DFT results

Ge1 Mn1 Sn1 [#107], ↑↑↓↓ spin order by rMS-RPBEl → density of states within about 0.4 eV of the Fermi level 0.610 states/eV per atom, largest spin moment on one atom 2.907 μB, energy relative to the parallel start 68.23 meV per Mn atom
Ca3 Fe1 Mn2 O9 [#156], at the lattice parameters of Sr3Mn2FeO9 by PBEsol → density of states within about 0.4 eV of the Fermi level 0.285 states/eV per atom, spin polarisation near the Fermi level 33.47 %, largest spin moment on one atom 2.917 μB
Al6 B1 N6 Sb1 [#160] by MS-B86bl → density of states within about 0.4 eV of the Fermi level 0.070 states/eV per atom
Co4 Fe1 Ga2 Mn1 [#166], R-3m chemical order, 100% hetero-pairs by BEEF-vdW → density of states within about 0.4 eV of the Fermi level 0.552 states/eV per atom, spin polarisation near the Fermi level 21.78 %, largest spin moment on one atom 2.873 μB
Co1 Ir1 O8 Sb2 [#2] by r2SCAN → density of states within about 0.4 eV of the Fermi level 0.428 states/eV per atom
Pt3 S4 Se6 Ti2 [#156], at 2 GPa by HSE06+D3(BJ) → density of states within about 0.4 eV of the Fermi level 0.175 states/eV per atom
In4 La1 Rh2 Y1 [#12], at 4.5 GPa by optPBE-vdW → density of states within about 0.4 eV of the Fermi level 0.526 states/eV per atom
Fe2 Pd7 Pt3 [#12], applied [010]–[100] shear of +3.6% by LDA → density of states within about 0.4 eV of the Fermi level 1.130 states/eV per atom, spin polarisation near the Fermi level -23.29 %, largest spin moment on one atom 3.134 μB
Pd1 Pt3 Te8 [#166] by r2SCAN+D3(BJ) → density of states within about 0.4 eV of the Fermi level 0.320 states/eV per atom
Ba1 Cu1 Se3 Sn1 [#11], biaxial ε_∥ = +2%, (010) plane by BEEF-vdW → density of states within about 0.4 eV of the Fermi level 0.488 states/eV per atom
USn3 [P4/mmm], +4.5% biaxial strain in the (110) plane by LDA → density of states within about 0.4 eV of the Fermi level 1.777 states/eV per atom, energy relative to the unstrained cell 48.09 meV/atom, mean in-plane stress, positive in tension 6.731 GPa
Lu5 Ti1 Zn6 [#71] by PBEsol → density of states within about 0.4 eV of the Fermi level 0.795 states/eV per atom, spin polarisation near the Fermi level 0.54 %, shear modulus (Hill average) 40.75 GPa, Young's modulus (Hill average) 104.5 GPa, largest spin moment on one atom 0.445 μB, Poisson's ratio (Hill average) 0.282
Hf2SnV2Te10 [P-3m1] by PBEsol+SOC → density of states within about 0.4 eV of the Fermi level 0.610 states/eV per atom, largest spin moment on one atom 1.525 μB, largest orbital moment on one atom, in size 0.035 μB
O8 Zr5 [#166] by WC → density of states within about 0.4 eV of the Fermi level 0.234 states/eV per atom
C7 Hf1 Nb3 Ta3 [#160] by r2SCAN → density of states within about 0.4 eV of the Fermi level 0.299 states/eV per atom
Sn4 Ti6 Zr1 [#166], biaxial ε_∥ = +1%, (0001) plane by LDA → density of states within about 0.4 eV of the Fermi level 1.106 states/eV per atom